DFT results

r2SCAN gives Sc$_{3}$PbC (Pm$\bar{3}$m, #221) a density of states at the Fermi energy of 0.51 per eV per atom.